{"formula": "Ta2WMo2Si3", "sg": "C2/c", "case": "Pb substituting for Ta, 1 in 8", "xc": "r2SCAN meta-GGA", "energy of substitution [eV]": 4.99}
{"formula": "LaCsSeTe", "sg": "R3m", "xc": "r²SCAN+D4", "mean atomic volume [Å3/atom]": 39.6}
{"formula": "Zr₃RhPd₂Al₃(101̄0) surface", "sg": "No. 189", "case": "t_film = 12.4 Å", "xc": "HSE06 hybrid DFT", "DOS near E_F (about ±0.2 eV) [states/eV per atom]": 0.491}
{"formula": "CoPd5", "sg": "Cmmm", "xc": "DFT (PBEsol)", "K_0 [GPa]": 205}
{"formula": "RbNiBr3", "sg": "P63/mmc", "case": "(10-10) surface, 6.3 Å film", "xc": "optPBE-vdW", "remark": "not the ground state", "IP [eV]": 5.12}
{"formula": "Mg₂Cd₂S₃Te", "sg": "No. 65", "case": "neutral Cd-on-Mg antisite defect (Cd_{Mg}), pure-element reservoirs, 32-atom supercell", "xc": "PET-MAD-S 1.6 (machine-learned potential)", "E_f [eV]": 1.60}
{"formula": "Na₅AgAs₂S₈", "sg": "No. 6", "xc": "DFT (PBEsol)", "formation energy from the elements [eV per atom]": -0.60}
{"formula": "YGaF₆", "sg": "No. 225", "case": "substitutional Zr impurity at the Y site (Zr_{Y}), 1 out of 8", "xc": "optB88-vdW", "net magnetic moment of the simulation cell (spin only) [Bohr magnetons]": 0.979, "maximum local spin moment [Bohr magnetons]": 0.720}
{"formula": "In₆SnP₄As₂Sb", "sg": "No. 5", "case": "near pair", "xc": "CHGNet 0.3.0 (machine-learned potential)", "remark": "doubtful: the cell, or its vacuum, may be too small for this result", "energy of the pair relative to the two isolated defects [eV]": -0.045}
{"formula": "RbCaBrI₂", "sg": "No. 11", "xc": "r2SCAN meta-GGA", "mean atomic volume [Å3/atom]": 42.6}
{"formula": "Sc₂S(110) surface", "sg": "No. 129", "case": "t_film = 10.2 Å", "xc": "r2SCAN meta-GGA", "mean nearest-neighbour distance [angstrom]": 2.505, "height difference between the highest and lowest nuclei in the film [angstrom]": 8.110, "shortest nearest-neighbor distance [angstrom]": 2.472}
{"formula": "Ba₃AsO", "sg": "No. 221", "xc": "DFT (PBEsol)", "mean atomic volume [Å3/atom]": 28.6}
{"formula": "double perovskite Sr₂AlNbO₆", "case": "substitutional Mo impurity at the Al site (Mo_{Al}), 1 out of 4", "xc": "DFT-LDA", "remark": "doubtful: the moment doesn't fit the electron count, so bands are partly filled on this k-mesh", "calculated largest spacing between adjacent energy levels near the Fermi level [eV]": 1.752, "calculated highest occupied to lowest unoccupied eigenvalue gap [eV]": 0.000}
{"formula": "VSCl", "sg": "C2/m", "xc": "PBEsol+DMFT", "maximum long-time d-shell magnetic moment in the paramagnetic phase [Bohr magnetons]": 0.748, "largest unscreened (instantaneous) d-shell local moment [Bohr magnetons]": 1.914, "QP mass enhancement": 1.940}
{"formula": "La₂Y₂Sn₂O", "sg": "No. 139", "case": "neutral Y-site vacancy (V_{Y}), supercell size: 35 atoms", "xc": "r2SCAN meta-GGA", "average nearest-neighbor outward relaxation at the defect site [angstrom]": 0.211, "greatest distance moved by any host atom [angstrom]": 0.330}
{"formula": "full-Heusler HfNi₂Sn", "case": "substitutional Nb impurity at the Hf site (Nb_{Hf}), 1 out of 8", "xc": "PET-MAD-S 1.6 (machine-learned potential)", "energy of substitution [eV]": 1.19}
{"formula": "ZrPd2Cu", "sg": "Pmmn", "xc": "r²SCAN+SOC", "DOS near E_F (about ±0.2 eV) [states/eV per atom]": 0.387}
{"formula": "Mg₂Cd₃S₃Te₂", "sg": "No. 8", "case": "neutral Te-site vacancy (V_{Te}) (next to 1 Cd and 3 Mg), pure-element reservoirs, 30-atom supercell", "xc": "DFT-LDA", "remark": "doubtful: it includes the strain energy of another functional's geometry", "E_f [eV]": 3.21}
{"formula": "Ta₂WVS₈", "sg": "No. 156", "case": "neutral vanadium-on-Ta antisite defect (site 1 of 2), supercell size: 36 atoms", "xc": "r²SCAN+D3(BJ)", "remark": "doubtful: the cells may be in different spin or electronic states, so their differences needn't come from the stated change", "DOS near E_F (about ±0.4 eV) [states/eV per atom]": 0.303, "spin polarisation near the Fermi level [%]": -13.61, "net magnetic moment of the simulation cell (spin only) [Bohr magnetons]": 5.849}
{"formula": "Ba₂SrMg", "sg": "No. 123", "case": "substitutional Ca impurity at the Mg site (Ca_{Mg}), 1 out of 8", "xc": "DFT (PBEsol)", "energy of substitution [eV]": 0.24}
{"formula": "ZnFePO5", "sg": "P-1", "case": "As substituting for P, 1 in 4", "xc": "DFT (PBEsol)", "lattice parameter a [angstrom]": 5.494, "b-axis length [angstrom]": 5.494, "c-axis length [angstrom]": 6.914, "average distance from the dopant site to its 4 nearest neighbors [angstrom]": 1.708, "ΔV/V (per-atom volumes) [%]": 1.588}
{"formula": "YHf₂Zr₃N₆", "sg": "No. 2", "case": "neutral native N interstitial (Nᵢ), supercell size: 36 atoms", "xc": "r²SCAN+SOC", "DOS near E_F (about ±0.4 eV) [states/eV per atom]": 0.254}
{"formula": "V₆Ga₂C", "sg": "No. 139", "xc": "r²SCAN+SOC", "remark": "doubtful: it includes the strain energy of another functional's geometry", "formation energy from the elements [eV per atom]": -0.35}
{"formula": "Ba₂GeAs₂", "sg": "No. 14", "case": "substitutional In impurity at the Ge site (In_{Ge}), 1 out of 8", "xc": "HSE06 hybrid DFT", "remark": "doubtful: it includes the strain energy of another functional's geometry", "energy of substitution [eV]": 0.43}